Computed values

Task: estimate the r²SCAN+U shifted to the HSE06 gap result for MnO9P3Rb (space group Pnma, orthorhombic).
Answer: refractive index na at 589 nm 1.57, refractive index nb at 589 nm 1.54 and real part of the refractive index for E ∥ c at 589 nm 1.56